r2SCAN meta-GGA run on trigonal BeFe4P (P-3m1, #164) finished: site magnetic moment (max.) = 2.51 Bohr magnetons, spontaneous magnetization = 1.52 T
r2SCAN meta-GGA run on orthorhombic UEu2P3 (Immm, #71) (remark: the magnetic order is undecided) finished: site magnetic moment (max.) = 6.58 Bohr magnetons, spontaneous magnetization = 1.17 T, magnitude of the spin polarization at the Fermi level = 100 %, energy advantage of parallel spin alignment over the best alternative arrangement = 2 meV per magnetic atom
r2SCAN+U run on monoclinic NiRhO5P (C2/c, #15) finished: site magnetic moment (max.) = 1.69 Bohr magnetons, spontaneous magnetization = 0.00 T, energy advantage of parallel spin alignment over the best alternative arrangement = -7 meV per magnetic atom
r2SCAN meta-GGA run on tetragonal InCoHf6 (P4mm, #99) finished: site magnetic moment (max.) = 1.43 Bohr magnetons, spontaneous magnetization = 0.06 T, magnitude of the spin polarization at the Fermi level = 5 %, energy advantage of parallel spin alignment over the best alternative arrangement = 1 meV per magnetic atom
r2SCAN meta-GGA run on monoclinic Fe2Sr4O7 (C2/m, #12) finished: site magnetic moment (max.) = 3.54 Bohr magnetons, spontaneous magnetization = 0.00 T, energy advantage of parallel spin alignment over the best alternative arrangement = -328 meV per magnetic atom
r2SCAN meta-GGA run on hexagonal OsRb2O4 (P6_3/mcm, #193) finished: site magnetic moment (max.) = 0.58 Bohr magnetons, spontaneous magnetization = 0.00 T, energy advantage of parallel spin alignment over the best alternative arrangement = -129 meV per magnetic atom
r2SCAN+U run on Ni2PtO4 (Cmmm) finished: site magnetic moment (max.) = 1.69 Bohr magnetons, spontaneous magnetization = 0.00 T, energy advantage of parallel spin alignment over the best alternative arrangement = -84 meV per magnetic atom
r2SCAN+U run on TlTiCl3 (P-1) finished: site magnetic moment (max.) = 1.50 Bohr magnetons, spontaneous magnetization = 0.00 T, energy advantage of parallel spin alignment over the best alternative arrangement = -85 meV per magnetic atom
r2SCAN meta-GGA run on EuH4B2O2 (P1) finished: site magnetic moment (max.) = 6.76 Bohr magnetons, spontaneous magnetization = 0.99 T, energy advantage of parallel spin alignment over the best alternative arrangement = 2 meV per magnetic atom
r2SCAN meta-GGA run on orthorhombic Fe2MgYS4 (Ima2, #46) finished: site magnetic moment (max.) = 3.24 Bohr magnetons, spontaneous magnetization = 0.00 T, energy advantage of parallel spin alignment over the best alternative arrangement = -5 meV per magnetic atom
r2SCAN meta-GGA run on K3Ca2MnBi3 (P4/nmm) finished: site magnetic moment (max.) = 4.47 Bohr magnetons, spontaneous magnetization = 0.00 T, energy advantage of parallel spin alignment over the best alternative arrangement = -152 meV per magnetic atom
r2SCAN+U run on orthorhombic Mn3Li5O8 (F222, #22) finished: site magnetic moment (max.) = 3.05 Bohr magnetons, spontaneous magnetization = 0.87 T, magnitude of the spin polarization at the Fermi level = 100 %, energy advantage of parallel spin alignment over the best alternative arrangement = 6 meV per magnetic atom